Q: What does LDA give for CaF$_{2}$ [P4$_{2}$/mnm, No. 136]?
A: The relative energy (fluorite-type polymorph taken as zero) is 105.2 meV per atom.

Q: What does PBEsol give for BaF2 [P63/mmc]?
A: The relative energy (fluorite-type polymorph taken as zero) is 117.0 meV per atom.